Relaxed structures from a DFT study of the aqueous equilibrium [Ga(C5H7O2)(H2O)4]²⁺ + C5H7O2⁻ ⇌ [Ga(C5H7O2)2(H2O)2]⁺ + 2 H2O; ligand, in any protonation state: acetylacetonate

They can include metastable forms and fragments. Learned potentials proposed many of the starting structures.

A dissolved species (10 C, 1 Ga, 18 H and 6 O atoms, charge +1, singlet), relaxed in B3LYP-D4 in a continuum of water:
35
pbc="F F F"
Ga 0.003 -0.001 -0.001
C -4.104 -1.044 0.232
C -2.661 -1.137 -0.161
O -1.907 -0.2 0.298
C -2.214 -2.19 -0.975
C -0.891 -2.375 -1.407
C -0.535 -3.546 -2.272
O 0.089 -1.593 -1.111
H -4.701 -1.868 -0.177
H -4.179 -1.042 1.331
H -4.511 -0.082 -0.12
H -2.952 -2.922 -1.297
H -0.083 -3.179 -3.207
H -1.404 -4.172 -2.503
H 0.231 -4.151 -1.759
C 4.116 1.018 -0.204
C 2.669 1.124 0.172
O 1.915 0.185 -0.285
C 2.219 2.188 0.968
C 0.894 2.384 1.386
C 0.535 3.563 2.237
O -0.087 1.603 1.09
H 4.715 1.84 0.208
H 4.203 1.01 -1.302
H 4.512 0.055 0.158
H 2.958 2.921 1.289
H -0.227 4.165 1.715
H 1.405 4.191 2.467
H 0.077 3.206 3.174
O -0.343 1.179 -1.691
O 0.35 -1.187 1.684
H 1.282 -1.449 1.785
H -1.233 1.572 -1.717
H 0.107 -0.756 2.522
H -0.248 0.69 -2.526

A dissolved species (10 C, 1 Ga, 18 H and 6 O atoms, charge +1, singlet), relaxed in B3LYP-D4 in a continuum of water:
35
pbc="F F F"
Ga 0.707 0.386 -0.178
C -0.231 -3.623 0.883
C 0.136 -2.455 0.017
O 0.278 -1.336 0.634
C 0.305 -2.625 -1.368
C 0.649 -1.611 -2.273
C 0.81 -1.92 -3.731
O 0.847 -0.377 -1.952
H -0.34 -4.55 0.307
H 0.545 -3.757 1.655
H -1.174 -3.4 1.408
H 0.161 -3.626 -1.771
H 0.106 -1.301 -4.31
H 0.637 -2.98 -3.953
H 1.827 -1.636 -4.049
C 0.203 2.441 3.493
C -0.156 1.87 2.154
O 0.809 1.271 1.541
C -1.457 2.005 1.65
C -1.901 1.524 0.406
C -3.321 1.739 -0.023
O -1.161 0.891 -0.434
H 1.028 3.161 3.367
H -0.648 2.937 3.976
H 0.577 1.632 4.141
H -2.181 2.53 2.271
H -3.79 0.761 -0.219
H -3.906 2.284 0.728
H -3.329 2.297 -0.974
O 1.272 2.161 -1.101
O 2.725 -0.021 0.125
H 2.009 2.088 -1.732
H 1.52 2.866 -0.479
H 3.257 0.722 0.459
H 3.186 -0.346 -0.668

A dissolved species (10 C, 1 Ga, 18 H and 6 O atoms, charge +1, singlet), relaxed in B3LYP-D4 in a continuum of water:
35
pbc="F F F"
Ga 0.473 -0.647 0.225
C -0.346 3.133 1.993
C -0.408 1.653 1.767
O 0.343 1.207 0.823
C -1.244 0.849 2.561
C -1.382 -0.541 2.445
C -2.297 -1.292 3.365
O -0.764 -1.269 1.578
H 0.694 3.42 2.221
H -1.005 3.459 2.807
H -0.626 3.652 1.061
H -1.829 1.346 3.334
H -2.804 -0.631 4.078
H -1.713 -2.049 3.914
H -3.046 -1.834 2.765
C 2.975 0.415 -3.025
C 1.71 0.106 -2.282
O 1.872 -0.232 -1.048
C 0.469 0.191 -2.928
C -0.776 -0.092 -2.339
C -2.036 0.026 -3.142
O -0.933 -0.461 -1.117
H 3.505 1.232 -2.509
H 3.634 -0.467 -2.995
H 2.787 0.699 -4.068
H 0.47 0.492 -3.974
H -2.56 -0.944 -3.135
H -1.843 0.333 -4.177
H -2.704 0.757 -2.658
O 2.038 -0.93 1.565
O 0.638 -2.658 -0.282
H 1.786 -1.403 2.377
H 2.812 -1.401 1.21
H 0.73 -3.27 0.468
H 1.382 -2.851 -0.879

A dissolved species with 12 outer waters (10 C, 1 Ga, 42 H and 18 O atoms, charge +1, singlet), relaxed in B3LYP-D4 in a continuum of water:
71
pbc="F F F"
Ga -0.562 -0.038 -0.468
C -1.404 3.73 1.387
C -1.504 2.263 1.095
O -0.575 1.774 0.353
C -2.554 1.508 1.642
C -2.709 0.121 1.516
C -3.788 -0.58 2.285
O -1.95 -0.636 0.796
H -0.466 3.925 1.932
H -2.252 4.092 1.981
H -1.348 4.286 0.438
H -3.279 2.035 2.26
H -4.523 0.125 2.692
H -3.323 -1.127 3.122
H -4.286 -1.325 1.647
C 1.999 1.756 -3.371
C 0.721 1.358 -2.699
O 0.849 0.545 -1.706
C -0.509 1.837 -3.17
C -1.769 1.421 -2.71
C -3.017 1.925 -3.371
O -1.946 0.591 -1.743
H 2.71 2.125 -2.616
H 2.45 0.862 -3.832
H 1.841 2.518 -4.144
H -0.486 2.538 -4.002
H -3.567 1.072 -3.8
H -2.803 2.654 -4.161
H -3.671 2.38 -2.609
O 0.893 -0.545 0.798
O -0.644 -1.826 -1.346
H 0.658 -0.386 1.761
H 1.348 -1.431 0.709
H -0.472 -2.663 -0.834
H -0.114 -1.913 -2.192
O -4.451 -0.59 -1.409
H -4.362 -1.188 -0.652
H -3.566 -0.173 -1.495
O 0.372 0.057 3.303
H 1.184 0.592 3.517
H -0.382 0.666 3.358
O 5.045 0.146 -0.797
H 4.371 -0.434 -1.23
H 5.697 -0.462 -0.417
O 2.666 1.446 3.605
H 3 1.351 2.679
H 3.326 1.007 4.163
O -1.659 -3.217 1.937
H -1.809 -2.348 1.507
H -1.108 -3.006 2.73
O 2.925 -1.283 -1.822
H 2.269 -0.56 -1.7
H 2.745 -1.894 -1.074
O -0.131 -2.524 4.124
H 0.714 -2.996 4.165
H 0.107 -1.592 3.904
O 3.16 1.177 0.931
H 3.908 0.826 0.39
H 2.412 0.567 0.764
O 0.867 -2.11 -3.519
H 1.729 -1.947 -3.071
H 0.901 -3.032 -3.816
O -0.129 -4.094 -0.009
H -0.404 -4.939 -0.395
H -0.722 -3.913 0.778
O 1.738 3.368 -0.064
H 0.882 2.897 -0.006
H 2.371 2.684 0.247
O 2.184 -2.817 0.386
H 2.755 -3.169 1.085
H 1.447 -3.466 0.262
